DFT results

RPBE on rescaled rev-vdW-DF2 geometries predicts that B_Rh in RhAl(110) (Al/Rh-terminated, site depth 0.2 Å) (remark: the same calculation in rev-vdW-DF2 missed its lab check on pure metals) has an energy change on replacing one rhodium atom with boron drawn from gaseous BH<sub>3</sub> less 3/2 H<sub>2</sub>, the removed atom going to solid rhodium of 2.48 eV and an energy change on moving the impurity to this site from an equivalent site 4.3 Å below the surface of -1.15 eV. r²SCAN+rVV10 on rescaled rev-vdW-DF2 geometries predicts that Ge_Co in CoAl(110) (Al/Co-terminated, site depth 4.1 Å) (remark: the same calculation in rev-vdW-DF2 missed its lab check on pure metals; the slab may have a lower magnetic state) has a Ge-on-Co substitutional formation energy E<sub>form</sub> with chemical potentials from the elemental solids (Co ferromagnetic) of 2.83 eV. r²SCAN+rVV10 on rescaled rev-vdW-DF2 geometries predicts that Sn substituting for one Si atom in the outermost atomic layer of Si-terminated Mo<sub>3</sub>Si(110) (remark: the same calculation in rev-vdW-DF2 missed its lab check on pure metals) has an impurity formation energy E<sub>form</sub> for Sn in place of Si, relative to the elemental solids α-Sn and Si of 0.18 eV and an energy change on moving the impurity to this site from an equivalent site 3.2 Å below the surface of -1.56 eV. BEEF-vdW on rescaled rev-vdW-DF2 geometries gives N in place of one Co atom 3.0 Å below the Co/Si-terminated CoSi(100) surface (N relaxes off the site) (remark: the same calculation in rev-vdW-DF2 missed its lab check on pure metals; the clean slab may be magnetic) a N-for-Co substitutional energy with μ(N) = E(NH<sub>3</sub>, gas) − (3/2)E(H<sub>2</sub>, gas) and μ(Co) = E(FM bulk Co) per atom of 3.75 eV. RPBE on rescaled rev-vdW-DF2 geometries predicts that Zr in place of one Ru atom 1.3 Å below the Al-terminated RuAl(100) surface (remark: the same calculation in rev-vdW-DF2 missed its lab check on pure metals) has a ΔE<sub>sub</sub> (Zr from Zr(s), Ru to Ru(s)) of 1.25 eV and an energy change on moving the impurity to this site from an equivalent site 4.3 Å below the surface of 1.00 eV. r²SCAN+rVV10 on rescaled rev-vdW-DF2 geometries gives Mg in place of one Al atom in the top plane of the Al/Ir-terminated IrAl(110) surface (remark: the same calculation in rev-vdW-DF2 missed its lab check on pure metals) a ΔE<sub>sub</sub> (Mg from Mg(s), Al to Al(s)) of 0.65 eV and an energy change on moving the impurity to this site from an equivalent site 4.4 Å below the surface of -0.15 eV. BEEF-vdW on rescaled rev-vdW-DF2 geometries predicts that the Ti_Ni defect 1.6 Å beneath the Ni/Si-terminated (010) surface of NiSi (axes b < a < c) (remark: the same calculation in rev-vdW-DF2 missed its lab check on pure metals; a host atom moved far off its site) has a Ti-on-Ni substitutional formation energy E<sub>form</sub> with chemical potentials from the elemental solids (Ni ferromagnetic) of 0.39 eV and an energy change on moving the impurity to this site from an equivalent site 5.0 Å below the surface of -0.88 eV. rev-vdW-DF2 gives S substituting for one Al atom at a depth of 2.3 Å in Al-terminated θ-CuAl<sub>2</sub>(001) (S relaxes off the site) (remark: this method missed its lab check on pure metals; metastable, as the impurity lies over 1 eV lower away from the site) an incorporation energy of S in place of Al (vs. gaseous H<sub>2</sub>S less H<sub>2</sub> for S, crystalline Al for the removed atom) of 0.44 eV and an energy change on moving the impurity to this site from an equivalent site 4.7 Å below the surface of 0.03 eV.